Calculated properties

Crystal & Symmetry & System & Theory & Result \\
\hline
CuSn₂Te₃ & #71 & - & DFT (LDA) & average DOS within approximately ±0.2 eV of the Fermi level 0.416 states/eV per atom \\
F₈InNa₅ & #166 & started as C2/m & WC & calculated band gap 4.6 eV \\